Relaxed structures from a DFT study of these cases:
- a Si dangling bond (backed by two Si and one O) with added H near the interface of Al-doped HfO2/SiO2 on Si(001)
- a Si dangling bond (backed by two Si and one O) near the interface of Al-doped HfO2/SiO2 on Si(001)

They can include metastable forms and reference structures, such as a clean host or a free molecule. Learned potentials proposed many of the starting structures, and made any amorphous part.

A periodic cell (Al4H5Hf30O130Si122, net moment 1 μB), relaxed in r2SCAN:
291
Lattice="10.8885 0 0 0 10.8885 0 1.0586 -0.7859 38.2747" pbc="T T T"
O 2.981 2.785 0.129
Si 9.396 9.188 0.274
Si 1.956 1.545 0.39
Si 9.952 4.232 0.45
Si 1.215 6.482 0.511
Si 7.253 6.909 0.537
Si 6.448 0.758 0.557
Si 4.813 9.918 0.624
Si 4.101 3.839 0.654
Si 0.227 2.598 1.659
Si 0.098 8.114 1.721
Si 8.311 10.764 1.679
Si 8.408 5.348 1.826
Si 2.867 5.411 1.836
Si 5.688 8.109 1.812
Si 2.994 10.833 1.766
Si 5.628 2.568 1.858
Si 9.713 1.261 3.004
Si 1.563 9.442 3.025
Si 7.023 3.972 3.132
Si 4.277 6.763 3.136
Si 1.534 3.956 3.15
Si 9.713 6.753 3.189
Si 7.061 9.417 3.196
Si 4.247 1.27 3.261
Si 0.185 10.79 4.371
Si 8.405 2.623 4.46
Si 0.206 5.366 4.493
Si 5.643 5.357 4.469
Si 2.911 8.121 4.474
Si 5.674 10.792 4.529
Si 2.879 2.639 4.573
Si 8.37 8.067 4.577
Si 7.036 1.29 5.849
Si 9.722 4.021 5.847
Si 1.58 6.729 5.839
Si 9.764 9.461 5.833
Si 1.452 1.174 5.939
Si 4.289 4.012 5.859
Si 6.986 6.698 5.889
Si 4.303 9.433 5.868
H 0.523 0.313 6.958
Si 2.98 -0.099 7.249
Si 8.404 -0.062 7.192
Si 5.669 2.657 7.203
Si 11.065 2.707 7.247
Si 2.955 5.393 7.204
Si 8.37 5.359 7.239
Si 0.226 8.095 7.197
Si 5.646 8.078 7.241
Si 4.325 1.305 8.59
Si 9.725 1.297 8.583
Si 1.605 4.039 8.569
Si 7.008 4 8.595
Si 4.287 6.725 8.605
Si 9.749 6.747 8.582
Si 1.575 9.435 8.579
Si 7.035 9.474 8.557
Si 5.692 -0.061 9.947
Si 11.082 -0.089 9.924
Si 8.351 2.62 9.944
Si 2.941 2.661 9.941
Si 11.139 5.389 9.934
Si 2.916 8.082 9.945
Si 8.375 8.121 9.937
Si 5.653 5.365 9.952
Si 9.765 3.981 11.217
Si 1.569 1.26 11.258
Si 4.304 4.006 11.329
Si 7.001 6.765 11.284
Si 4.298 9.451 11.252
Si 9.712 9.478 11.342
Si 7.033 1.282 11.372
Si 1.586 6.747 11.351
Si 8.441 5.385 12.519
Si 2.964 -0.071 12.603
Si 11.066 2.588 12.597
Si 5.667 2.655 12.709
Si 2.978 5.391 12.7
Si 5.598 8.111 12.661
Si 11.088 8.123 12.689
Si 8.36 -0.082 12.788
Si 1.561 3.965 13.885
Si 7.076 4.111 13.921
Si 4.296 1.261 14.035
Si 9.712 6.724 13.984
Si 1.61 9.478 13.998
Si 9.749 1.299 14.131
Si 4.315 6.734 14.141
Si 6.919 9.439 14.105
Si 10.909 5.103 15.196
Si 6.256 5.881 15.227
Si 7.904 7.618 15.181
Si 0.603 0.222 15.345
Si 2.743 2.498 15.258
Si 8.602 3.018 15.299
Si 3.052 8.279 15.424
Si 5.268 10.525 15.46
O 1.648 1.394 15.799
O 9.774 4.068 15.755
O 4.166 9.385 15.891
H 3.354 3.169 16.431
O 0.854 5.588 16.502
H 8.254 7.937 16.584
O 7.828 2.646 16.691
O 6.187 5.384 16.791
O 2.317 7.726 16.79
O 11.168 10.384 16.779
O 5.683 0.304 16.882
Si 1.224 6.77 17.521
O 9.751 1.389 17.849
O 10.746 7.556 17.88
Si 8.342 2.116 18.129
Si 10.54 0.028 18.16
O 4.086 5.096 18.242
Si 5.627 5.57 18.28
Si 6.009 0.137 18.463
O 7.259 1.12 18.742
O 9.548 9.763 18.694
O 5.711 7.09 18.797
O 6.48 9.514 18.75
O 1.786 6.108 18.888
O 8.272 7.561 18.979
Si 9.759 8.183 18.988
O 8.583 3.261 19.245
O 6.408 4.646 19.335
O 0.718 0.336 19.356
Si 3.003 5.189 19.428
Si 6.796 8.099 19.437
O 4.817 0.567 19.469
O 2.53 3.665 19.805
Si 7.612 4.092 20.23
O 10.427 8.02 20.448
O 8.552 5.293 20.821
O 3.65 5.862 20.754
Si 11.184 0.686 20.882
O 9.556 0.936 20.919
O 6.73 8.148 21.05
O 6.874 0.149 21.31
O 0.979 2.078 21.343
Si 2.289 3.039 21.276
Hf 4.909 0.687 21.447
O 6.935 3.235 21.448
Si 8.34 0.439 21.836
O 3.527 2.193 21.901
O 0.654 10.342 21.873
O 1.902 7.852 22.202
O 3.889 10.129 22.194
O 2.018 4.32 22.251
Si 9.093 5.686 22.282
Hf 10.862 8.522 22.264
Hf 2.998 6.292 22.547
Al 7.591 8.492 22.479
O 8.85 9.845 22.501
O 10.644 5.497 22.632
O 8.918 7.299 22.671
O 8.172 1.351 23.19
O 8.154 4.795 23.292
O 5.45 1.437 23.382
Hf 6.84 2.951 23.427
O 4.208 7.547 23.509
Al 0.843 4.44 23.64
Hf 2.901 9.298 23.636
O 6.938 8.949 24.058
O 5.088 3.773 24.343
O 1.957 5.713 24.334
O 0.785 8.745 24.253
Hf 3.784 2.053 24.446
O 1.949 3.051 24.528
O 2.62 0.298 24.579
O 10.268 0.529 24.65
O 10.362 3.767 24.637
Hf 8.465 -0.287 24.663
Hf 8.747 5.082 25.267
O 6.922 6.16 25.284
Hf 5.575 7.89 25.253
Hf 11.184 2.039 25.411
O 7.515 3.403 25.384
O 3.97 9.241 25.416
O 10.198 6.319 25.774
O 7.534 0.838 25.86
O 4.336 6.316 25.936
Hf 10.977 8.198 26.05
O 9.227 9.297 26.018
Hf 5.686 4.702 26.143
Hf 2.507 5.33 26.21
O 4.305 1.426 26.308
Hf 2.967 -0.202 26.668
O 1.545 1.434 26.849
O 3.859 3.969 26.868
O 1.495 6.862 27.042
O 6.332 8.508 27.035
O 1.416 9.362 27.126
Hf 8.048 2.231 27.186
O 10.053 2.242 27.157
O 0.972 4.314 27.167
O 8.662 4.649 27.346
O 6.243 3.223 27.579
O 6.121 5.845 27.898
O 9.922 7.671 27.868
Hf 10.384 5.672 28.009
Hf 8.633 9.259 28.024
O 3.832 9.066 28.208
O 7.915 0.359 28.329
Hf 4.383 2.416 28.281
O 3.124 0.745 28.538
Hf 0.929 2.616 28.478
Hf 5.592 7.665 28.726
Hf 2.028 8.017 28.689
O 3.577 6.593 28.99
O 10.163 9.978 29.048
O 2.726 3.332 29.169
Hf 7.074 4.697 29.203
O 7.95 2.818 29.424
O 7.593 8.252 29.369
O 5.412 0.937 29.476
O 10.79 4.09 29.474
O 11.63 6.597 29.611
O 5.186 3.885 29.812
O 8.888 5.763 29.773
Hf 3.881 -0.542 29.899
Hf 7.383 1.068 30.082
O 1.864 9.505 30.122
Hf 3.561 5.004 30.206
O 11.681 1.514 30.264
O 6.424 6.307 30.454
O 5.027 8.676 30.473
Hf 10.917 -0.411 30.732
Al 8.056 7.091 30.753
Hf 10.902 5.355 31.044
O 8.894 0.194 31.134
O 1.939 4.843 31.452
O 3.799 -0.051 31.79
O 6.539 0.316 31.832
O 4.01 6.145 31.79
Al 1.189 2.209 31.881
O 9.445 6.624 32.042
O 7.46 8.255 32.013
O 10.078 9.174 32.222
O 10.845 3.47 32.348
Hf 5.404 7.626 32.26
O 0.911 7.071 32.525
O 11.438 0.672 32.615
O 2.721 2.478 32.635
Si 5.124 0.019 32.671
Hf 7.955 10.032 32.75
Si 10.359 7.711 32.896
O 7.246 3.454 33.128
Hf 2.531 6.022 33.242
O 6.245 6.062 33.213
O 5.635 9.484 33.249
O 3.5 8 33.353
O 5.086 1.397 33.491
O 4.65 3.938 33.513
O 9.132 1.424 33.592
Si 3.906 2.497 33.71
Si 6.155 4.563 33.739
Si 10.666 0.948 34.022
Si 10.923 3.729 34.017
Si 8.265 2.731 34.195
O 1.032 4.933 34.204
O 10.084 7.988 34.489
O 11.382 2.266 34.638
O 9.387 3.864 34.55
O 7.591 -0.46 34.678
O 3.455 -0.436 34.66
Si 3.187 8.86 34.708
O 10.65 -0.342 34.971
O 3.459 5.859 34.994
O 1.605 8.628 34.977
O 3.477 2.123 35.244
O 6.569 4.576 35.288
O 7.462 2.063 35.417
Si 10.996 9.01 35.423
Si 7.052 0.536 35.839
Si 3.854 0.645 35.84
O 4.022 8.22 35.933
O 5.443 0.475 36.145
Si 3.891 6.641 36.32
Si 6.355 4.949 36.82
O 5.295 6.155 36.948
O 10.838 8.9 37.017
O 2.884 0.248 37.093
O 7.822 0.247 37.234
H 10.351 2.891 37.514
O 7.748 5.418 37.457
O 2.79 6.51 37.481
H 5.6 8.824 37.48
O 5.837 3.631 37.572
O 1.239 4.556 38.227
O 9.372 7.225 38.245

A periodic cell (Al4H5Hf30O130Si122, charge -1), relaxed in r2SCAN:
291
Lattice="10.8885 0 0 0 10.8885 0 1.0586 -0.7859 38.2747" pbc="T T T"
O 2.968 2.798 0.108
Si 9.377 9.201 0.293
Si 1.938 1.566 0.401
Si 9.943 4.276 0.46
Si 1.204 6.54 0.514
Si 6.414 0.768 0.564
Si 7.241 6.932 0.558
Si 4.781 9.934 0.647
Si 4.083 3.854 0.651
Si 0.21 2.626 1.651
Si 0.084 8.153 1.748
Si 8.281 10.783 1.672
Si 2.972 -0.028 1.788
Si 8.398 5.373 1.845
Si 2.865 5.463 1.801
Si 5.683 8.135 1.836
Si 5.616 2.587 1.855
Si 9.681 1.277 2.983
Si 1.537 4.008 3.104
Si 7.01 3.986 3.14
Si 4.273 6.777 3.144
Si 1.546 9.479 3.069
Si 9.71 6.772 3.209
Si 7.064 9.436 3.217
Si 4.25 1.291 3.268
Si 0.12 -0.057 4.37
Si 5.66 -0.085 4.535
Si 8.397 2.632 4.457
Si 2.895 2.728 4.496
Si 0.201 5.364 4.49
Si 5.641 5.371 4.473
Si 2.902 8.132 4.478
Si 8.375 8.083 4.588
Si 1.266 1.536 5.632
Si 9.714 4.018 5.85
Si 1.579 6.727 5.837
Si 7.036 1.291 5.851
Si 4.296 4.023 5.864
Si 7.002 6.695 5.899
Si 4.342 9.386 5.867
Si 9.765 9.47 5.858
H 2.214 0.572 6.537
Si 8.394 -0.074 7.199
Si 5.665 2.65 7.194
Si 11.025 2.704 7.245
Si 2.952 5.383 7.203
Si 8.372 5.355 7.224
Si 0.225 8.085 7.191
Si 5.659 8.054 7.242
Si 3.21 10.542 7.484
Si 4.384 1.292 8.639
Si 9.736 1.26 8.582
Si 1.606 4.008 8.557
Si 7.016 3.983 8.586
Si 4.291 6.71 8.604
Si 9.757 6.731 8.579
Si 1.565 9.364 8.633
Si 7.033 9.456 8.562
Si 11.087 -0.113 9.925
Si 2.949 2.645 9.927
Si 8.369 2.602 9.928
Si 5.66 5.342 9.94
Si 11.153 5.369 9.919
Si 8.388 8.104 9.928
Si 5.722 -0.077 9.973
Si 2.929 8.046 9.97
Si 1.585 1.238 11.249
Si 9.783 3.959 11.202
Si 4.322 3.977 11.322
Si 7.012 6.744 11.274
Si 4.313 9.431 11.257
Si 9.729 9.447 11.344
Si 7.076 1.256 11.383
Si 1.605 6.7 11.364
Si 8.455 5.362 12.501
Si 2.979 -0.096 12.599
Si 11.084 2.567 12.584
Si 5.691 2.629 12.699
Si 2.998 5.345 12.707
Si 5.613 8.088 12.658
Si 11.107 8.09 12.684
Si 8.396 -0.108 12.795
Si 1.577 3.927 13.895
Si 7.093 4.089 13.912
Si 4.316 1.236 14.026
Si 9.729 6.693 13.974
Si 1.625 9.451 13.994
Si 9.78 1.278 14.131
Si 4.333 6.705 14.136
Si 6.94 9.415 14.101
Si 10.921 5.075 15.191
Si 6.277 5.859 15.22
Si 7.925 7.591 15.173
Si 0.626 0.197 15.344
Si 2.764 2.462 15.26
Si 8.621 2.996 15.286
Si 3.072 8.256 15.415
Si 5.283 10.498 15.447
O 1.686 1.347 15.822
O 9.788 4.044 15.767
O 4.185 9.359 15.9
H 3.377 3.134 16.434
O 0.855 5.569 16.508
H 8.276 7.907 16.579
O 7.838 2.624 16.682
O 6.21 5.369 16.797
O 2.334 7.707 16.789
O 11.171 10.365 16.785
O 5.695 0.279 16.88
Si 1.236 6.756 17.511
O 9.752 1.373 17.869
O 10.763 7.546 17.889
Si 8.343 2.108 18.121
Si 10.55 0.016 18.159
O 4.102 5.093 18.247
Si 5.643 5.568 18.274
Si 6.017 0.127 18.455
O 9.564 9.753 18.717
O 7.25 1.13 18.751
O 5.723 7.09 18.795
O 6.509 9.514 18.767
O 1.794 6.098 18.89
O 8.287 7.548 18.997
Si 9.775 8.17 18.991
O 8.585 3.257 19.238
O 0.729 0.332 19.359
O 6.412 4.656 19.354
Si 3.015 5.186 19.425
Si 6.81 8.091 19.44
O 4.823 0.544 19.472
O 2.549 3.66 19.812
Si 7.621 4.087 20.227
O 10.441 8.005 20.457
O 8.57 5.28 20.826
O 3.654 5.861 20.759
Si 11.193 0.684 20.88
O 9.566 0.937 20.927
O 6.735 8.136 21.056
O 6.88 0.143 21.32
O 0.988 2.076 21.345
Si 2.299 3.036 21.279
Hf 4.917 0.678 21.441
O 6.947 3.23 21.451
Si 8.349 0.436 21.838
O 3.534 2.186 21.911
O 0.661 10.341 21.875
O 1.909 7.848 22.212
O 3.897 10.125 22.2
O 2.027 4.317 22.254
Si 9.103 5.68 22.285
Hf 10.868 8.521 22.264
Hf 3.004 6.285 22.548
Al 7.599 8.486 22.479
O 8.858 9.841 22.504
O 10.652 5.488 22.643
O 8.925 7.293 22.676
O 8.179 1.348 23.194
O 8.159 4.792 23.295
O 5.457 1.432 23.384
Hf 6.844 2.948 23.425
O 4.215 7.542 23.514
Al 0.851 4.428 23.646
Hf 2.906 9.291 23.638
O 6.944 8.947 24.058
O 5.088 3.77 24.342
O 1.968 5.697 24.345
O 0.791 8.742 24.26
Hf 3.785 2.046 24.435
O 1.941 3.027 24.511
O 2.622 0.29 24.581
O 10.364 3.763 24.646
Hf 8.462 -0.288 24.663
O 10.269 0.52 24.655
Hf 8.752 5.081 25.269
O 6.923 6.159 25.284
Hf 5.58 7.889 25.255
Hf 11.184 2.031 25.412
O 7.515 3.403 25.385
O 3.976 9.239 25.42
O 10.197 6.324 25.773
O 7.534 0.839 25.863
O 4.342 6.321 25.942
O 9.222 9.3 26.021
Hf 5.688 4.699 26.142
Hf 10.973 8.204 26.053
Hf 2.512 5.345 26.225
O 4.302 1.428 26.304
Hf 2.969 -0.202 26.669
O 1.545 1.437 26.853
O 3.859 3.973 26.867
O 1.489 6.873 27.046
O 6.336 8.509 27.038
O 1.412 9.369 27.129
Hf 8.048 2.232 27.19
O 10.052 2.243 27.16
O 0.974 4.321 27.167
O 8.663 4.651 27.347
O 6.242 3.223 27.578
O 6.12 5.846 27.896
O 9.911 7.672 27.867
Hf 10.383 5.678 28.013
Hf 8.627 9.261 28.029
O 3.83 9.067 28.208
O 7.912 0.363 28.333
Hf 4.381 2.418 28.281
O 3.125 0.746 28.537
Hf 0.926 2.624 28.481
Hf 5.59 7.665 28.729
Hf 2.024 8.024 28.695
O 3.57 6.591 28.986
O 10.159 9.978 29.052
O 2.725 3.335 29.168
Hf 7.073 4.701 29.205
O 7.95 2.823 29.424
O 7.587 8.256 29.374
O 5.41 0.94 29.474
O 10.789 4.099 29.474
O 11.621 6.608 29.611
O 5.186 3.885 29.812
O 8.882 5.768 29.776
Hf 3.882 -0.538 29.902
Hf 7.38 1.075 30.087
O 1.862 9.513 30.124
Hf 3.561 5.008 30.213
O 11.677 1.522 30.264
O 6.417 6.309 30.448
O 5.021 8.678 30.472
Hf 10.91 -0.405 30.738
Al 8.047 7.095 30.763
O 8.89 0.204 31.133
Hf 10.897 5.365 31.052
O 1.934 4.852 31.444
O 3.794 -0.042 31.787
O 6.532 0.323 31.832
O 4.003 6.157 31.789
Al 1.182 2.217 31.884
O 9.434 6.631 32.046
O 7.448 8.263 32.016
O 10.068 9.179 32.216
O 10.836 3.48 32.341
Hf 5.392 7.639 32.272
O 0.899 7.078 32.513
O 11.428 0.68 32.613
O 2.716 2.494 32.63
Si 5.115 0.033 32.678
Hf 7.946 10.041 32.758
Si 10.351 7.72 32.899
O 7.235 3.468 33.13
Hf 2.524 6.039 33.245
O 6.235 6.073 33.21
O 3.485 8.02 33.34
O 5.626 9.497 33.251
O 5.081 1.419 33.479
O 4.64 3.954 33.52
O 9.124 1.435 33.588
Si 3.897 2.511 33.713
Si 6.148 4.577 33.751
Si 10.655 0.955 34.023
Si 10.913 3.739 34.015
Si 8.253 2.741 34.197
O 1.019 4.946 34.19
O 9.378 3.874 34.544
O 10.076 7.998 34.488
O 11.377 2.276 34.627
O 3.441 -0.417 34.651
O 7.581 -0.446 34.673
Si 3.176 8.878 34.703
O 10.64 -0.337 34.965
O 3.445 5.882 34.986
O 1.595 8.637 34.967
O 3.463 2.133 35.239
O 6.574 4.601 35.292
O 7.45 2.07 35.412
Si 10.988 9.017 35.436
Si 7.039 0.544 35.846
Si 3.836 0.655 35.85
O 4.027 8.235 35.91
O 5.429 0.484 36.124
Si 3.872 6.662 36.322
Si 6.342 4.958 36.834
O 5.265 6.153 36.945
O 10.83 8.908 37.021
O 2.87 0.252 37.095
O 7.804 0.246 37.232
H 10.344 2.952 37.512
O 7.723 5.44 37.475
O 2.748 6.559 37.456
H 5.567 8.817 37.507
O 5.825 3.626 37.554
O 1.226 4.606 38.237
O 9.366 7.232 38.236

A periodic cell (Al4H5Hf30O130Si122, charge -1), relaxed in r2SCAN:
291
Lattice="10.8885 0 0 0 10.8885 0 1.0586 -0.7859 38.2747" pbc="T T T"
O 2.98 2.776 0.107
Si 9.4 9.179 0.293
Si 1.953 1.538 0.397
Si 9.961 4.224 0.455
Si 1.219 6.481 0.526
Si 7.262 6.911 0.542
Si 6.465 0.76 0.57
Si 4.828 9.92 0.631
Si 4.096 3.83 0.65
Si 0.221 2.584 1.67
Si 0.108 8.115 1.74
Si 8.325 10.763 1.694
Si 5.644 2.577 1.847
Si 8.411 5.341 1.817
Si 2.872 5.407 1.838
Si 5.698 8.108 1.823
Si 2.992 10.822 1.758
Si 9.719 1.247 3.043
Si 1.535 3.955 3.147
Si 7.038 3.974 3.138
Si 4.279 6.761 3.141
Si 1.56 9.461 3.055
Si 4.251 1.279 3.23
Si 9.715 6.734 3.186
Si 7.064 9.419 3.214
Si 0.191 -0.086 4.45
Si 8.397 2.598 4.486
Si 0.195 5.342 4.506
Si 5.652 5.359 4.467
Si 2.903 8.112 4.475
Si 5.634 10.789 4.525
Si 2.893 2.64 4.554
Si 8.377 8.046 4.572
Si 6.955 1.317 5.832
Si 4.285 4.023 5.85
Si 1.583 6.706 5.84
Si 9.802 9.383 5.835
H 9.512 1.053 5.929
Si 1.529 1.259 5.875
Si 9.721 3.982 5.87
Si 6.981 6.704 5.894
Si 4.274 9.43 5.881
Si 8.579 0.11 6.993
Si 2.917 -0.083 7.231
Si 0.208 2.646 7.242
Si 5.617 2.654 7.207
Si 8.365 5.347 7.234
Si 2.962 5.39 7.204
Si 0.224 8.036 7.211
Si 5.674 8.118 7.255
Si 7.127 9.566 8.469
Si 4.293 1.283 8.593
Si 9.756 1.295 8.621
Si 1.602 4.023 8.556
Si 6.996 3.984 8.584
Si 4.303 6.738 8.585
Si 9.731 6.725 8.599
Si 1.547 9.424 8.575
Si 5.709 -0.082 9.904
Si 11.074 -0.11 9.95
Si 8.353 2.614 9.941
Si 2.933 2.655 9.942
Si 5.651 5.363 9.942
Si 11.14 5.373 9.929
Si 2.92 8.086 9.929
Si 8.351 8.141 9.902
Si 9.761 3.975 11.218
Si 4.307 9.457 11.232
Si 1.568 1.251 11.263
Si 4.303 4.001 11.322
Si 1.585 6.744 11.335
Si 7.006 6.769 11.265
Si 9.696 9.454 11.343
Si 7.022 1.27 11.351
Si 8.44 5.387 12.511
Si 2.972 -0.078 12.598
Si 11.059 2.578 12.597
Si 5.595 8.105 12.644
Si 5.669 2.649 12.699
Si 2.974 5.387 12.689
Si 11.086 8.111 12.684
Si 8.35 -0.088 12.775
Si 1.557 3.961 13.879
Si 7.076 4.107 13.913
Si 4.297 1.258 14.032
Si 9.713 6.716 13.985
Si 1.61 9.473 13.99
Si 9.738 1.287 14.126
Si 4.313 6.731 14.13
Si 6.912 9.433 14.096
Si 2.737 2.491 15.248
Si 10.904 5.093 15.194
Si 6.256 5.879 15.216
Si 7.902 7.615 15.172
Si 0.598 0.216 15.333
Si 8.6 3.011 15.29
Si 3.054 8.277 15.414
Si 5.265 10.518 15.45
O 1.64 1.389 15.799
O 9.776 4.052 15.764
O 4.163 9.382 15.901
H 3.344 3.155 16.43
O 0.841 5.576 16.513
H 8.244 7.935 16.58
O 7.826 2.643 16.692
O 6.192 5.388 16.792
O 2.319 7.717 16.787
O 11.166 10.383 16.78
O 5.686 0.293 16.882
Si 1.224 6.766 17.512
O 9.752 1.392 17.867
O 10.751 7.559 17.887
Si 8.339 2.118 18.125
Si 10.544 0.03 18.155
O 4.087 5.101 18.245
Si 5.63 5.573 18.273
Si 6.011 0.137 18.457
O 7.256 1.124 18.749
O 9.553 9.768 18.706
O 5.714 7.09 18.806
O 6.484 9.519 18.77
O 1.783 6.111 18.891
O 8.276 7.564 18.994
Si 9.762 8.186 18.987
O 8.579 3.261 19.249
O 6.4 4.649 19.342
O 0.722 0.337 19.359
Si 3.002 5.195 19.424
Si 6.798 8.099 19.444
O 4.821 0.566 19.474
O 2.535 3.67 19.811
Si 7.606 4.093 20.228
O 10.428 8.024 20.454
O 8.545 5.295 20.825
O 3.645 5.867 20.756
Si 11.188 0.689 20.881
O 9.561 0.941 20.928
O 6.729 8.145 21.06
O 6.877 0.15 21.322
O 0.985 2.08 21.347
Si 2.294 3.043 21.279
Hf 4.914 0.69 21.443
O 6.933 3.238 21.453
Si 8.344 0.442 21.841
O 3.532 2.197 21.909
O 0.658 10.347 21.877
O 1.904 7.859 22.206
O 3.89 10.137 22.198
O 2.021 4.32 22.259
Si 9.091 5.688 22.282
Hf 10.863 8.527 22.262
Hf 2.999 6.296 22.546
Al 7.593 8.494 22.484
O 8.854 9.848 22.509
O 10.643 5.496 22.628
O 8.918 7.3 22.678
O 8.177 1.354 23.197
O 8.156 4.796 23.296
O 5.453 1.438 23.389
Hf 6.842 2.952 23.428
O 4.209 7.552 23.51
Al 0.842 4.447 23.641
Hf 2.901 9.302 23.636
O 6.941 8.95 24.064
O 5.09 3.775 24.347
O 1.952 5.722 24.334
O 0.787 8.749 24.258
Hf 3.788 2.054 24.447
O 1.957 3.064 24.546
O 2.619 0.303 24.584
O 10.365 3.77 24.64
Hf 8.471 -0.284 24.667
O 10.271 0.537 24.659
Hf 8.747 5.084 25.271
O 6.923 6.161 25.287
Hf 5.574 7.892 25.255
Hf 11.189 2.046 25.42
O 7.518 3.403 25.388
O 3.971 9.246 25.418
O 10.199 6.32 25.775
O 7.536 0.837 25.866
O 4.335 6.314 25.933
O 9.232 9.3 26.022
Hf 5.686 4.703 26.146
Hf 10.982 8.197 26.052
Hf 2.505 5.323 26.206
O 4.307 1.427 26.311
Hf 2.969 -0.2 26.673
O 1.545 1.434 26.858
O 3.862 3.971 26.872
O 1.5 6.859 27.043
O 6.33 8.506 27.037
O 1.419 9.362 27.128
Hf 8.049 2.23 27.192
O 10.053 2.245 27.162
O 0.971 4.312 27.167
O 8.663 4.653 27.35
O 6.245 3.223 27.58
O 6.121 5.846 27.899
O 9.926 7.671 27.87
Hf 10.387 5.673 28.016
Hf 8.642 9.263 28.032
O 3.835 9.068 28.21
O 7.918 0.361 28.335
Hf 4.386 2.417 28.287
O 3.127 0.745 28.542
Hf 0.933 2.619 28.489
Hf 5.595 7.666 28.731
Hf 2.032 8.017 28.692
O 3.581 6.595 28.994
O 10.17 9.98 29.051
O 2.729 3.334 29.172
Hf 7.079 4.7 29.205
O 7.952 2.821 29.426
O 7.598 8.254 29.371
O 5.415 0.938 29.477
O 10.795 4.094 29.478
O 11.632 6.6 29.611
O 5.191 3.885 29.814
O 8.891 5.766 29.775
Hf 3.885 -0.542 29.905
Hf 7.386 1.072 30.09
O 1.868 9.505 30.124
Hf 3.567 5.008 30.214
O 11.685 1.516 30.27
O 6.427 6.307 30.45
O 5.031 8.678 30.475
Hf 10.919 -0.41 30.742
Al 8.057 7.092 30.761
O 8.898 0.198 31.134
Hf 10.909 5.36 31.056
O 1.944 4.848 31.45
O 3.801 -0.052 31.792
O 6.539 0.316 31.832
O 4.012 6.155 31.791
Al 1.188 2.21 31.89
O 9.446 6.626 32.046
O 7.459 8.257 32.016
O 10.079 9.173 32.219
O 10.846 3.476 32.345
Hf 5.404 7.632 32.272
O 0.91 7.073 32.519
O 11.436 0.673 32.618
O 2.724 2.483 32.632
Si 5.123 0.025 32.681
Hf 7.953 10.036 32.76
Si 10.361 7.715 32.902
O 7.244 3.459 33.127
O 6.246 6.065 33.21
Hf 2.536 6.032 33.251
O 5.642 9.49 33.252
O 3.503 8.011 33.353
O 5.092 1.414 33.478
O 4.647 3.949 33.513
O 9.132 1.432 33.588
Si 3.908 2.504 33.712
Si 6.156 4.568 33.747
Si 10.661 0.951 34.027
Si 10.921 3.734 34.019
Si 8.261 2.736 34.199
O 1.03 4.94 34.195
O 9.386 3.87 34.545
O 10.084 7.993 34.491
O 11.385 2.271 34.631
O 7.592 -0.452 34.675
O 3.467 -0.426 34.652
Si 3.185 8.873 34.711
O 10.64 -0.34 34.971
O 3.457 5.874 34.992
O 1.599 8.645 34.956
O 3.478 2.127 35.24
O 6.578 4.581 35.288
O 7.464 2.064 35.417
Si 10.994 9.014 35.438
Si 7.056 0.537 35.852
Si 3.853 0.65 35.851
O 4.01 8.229 35.935
O 5.446 0.48 36.134
Si 3.887 6.649 36.331
Si 6.354 4.952 36.827
O 5.301 6.167 36.929
O 10.849 8.899 37.023
O 2.874 0.245 37.085
O 7.832 0.239 37.232
H 10.377 2.888 37.504
O 7.745 5.418 37.459
O 2.785 6.505 37.48
H 5.64 8.826 37.48
O 5.813 3.634 37.555
O 1.248 4.552 38.231
O 9.371 7.228 38.226
